[HSE] interstitial Zn near the interface of amorphous SiO2 on amorphous InGaZnO4 (model 2), 3.9 Å into the amorphous SiO2 from interface 2, bonded to 3 O at charge +2, unbonded at charge 0 (remark: one site in one model; this method missed its lab check): isotropic Zn-67 hyperfine coupling of the atom with the most spin (charge state +1) = 1699.8 MHz